Simulation summary

| Formula | Symmetry | System | Theory | Root-mean-square displacement of the atoms from their lattice sites [Å] | Largest principal strain against the perfect crystal at equal volume (in any cell, uncertain by up to 2 points) [%] |
|---|---|---|---|---|---|
| RuAl | Pm-3m | randomly placed Re atoms on Al sites, 11.8 per 100 lattice sites, or 24% of the Al sites | DFT-PBEsol | 0.07 | 0.3 |